First-principles data

Calculations on a sheet of Sn3S4Se2 (C2/m) (2 layers) with SevenNet-l3i5+D3(BJ) (machine-learned potential) yield a cleavage energy of 0.33 J/m².

Calculations on AgInSeTe (Cc) with DFT (PBEsol) yield a bulk modulus of 49 GPa.

Calculations on the (100) surface of CaGa4 (I4/mmm) (6.5 Å film) with r2SCAN+D3(BJ)-ATM yield a computed band gap of 0.00 eV.

Calculations on trigonal TiPtSe3Te (P3m1) with vdW-DF yield a density of states within about 0.4 eV of the Fermi level of 0.455 states/eV per atom.

Calculations on a (001)-oriented orthorhombic ordered Sc0.8Ga0.2N surface (Immm) (7.8 Å film) with DFT (r2SCAN) yield a computed smallest direct gap of 0.645 eV.

With DFT (PBEsol), we obtain for a (100)-oriented tetragonal CaRhP surface (I4_1md) (8.2 Å film) a surface energy of 1.24 J/m².

Calculations on the La_Hf defect (site 1 of 2) in monoclinic ordered HfGe0.5Si0.5O4 (C2) (1 in 4) with DFT-LDA yield a computed widest gap near the Fermi level of 4.032 eV and a computed gap between filled and empty levels of 0.000 eV.

Calculations on a (010)-oriented orthorhombic SnPtO4 surface (Cmmm) (6.6 Å film) with DFT (r2SCAN) yield a computed band gap of 0.00 eV.

With DFT (r2SCAN), we obtain for the Rh_Ge defect in ilmenite-type ZnGeO3 (1 in 8) a net spin moment of the cell of 1 μB.

With hybrid DFT (HSE06), we obtain for the Va_O[0] defect (4-fold site) in tetragonal Sr2MgRhO6 (I4/m) (30-atom cell) (remark: not the ground state) a density of states within about 0.4 eV of the Fermi level of 0.074 states/eV per atom, a spin polarisation near the Fermi level of -99.16 %, a net spin moment of the cell of 7 μB and a largest spin moment on one atom of 1.246 μB.

With PET-MAD-S 1.6 (machine-learned potential), we obtain for Ba3Rh3CuIr2Sn6 (F222) a volume of 24.2 Å³ per atom.

With hybrid DFT (HSE06), we obtain for tetragonal Hf4IrAu (P4/mmm) a density of states within about 0.2 eV of the Fermi level of 0.358 states/eV per atom.